Computed values

When ScPtSi₃ (Cmmm, #65) is calculated with r2SCAN, the density is 6.37 g cm⁻³.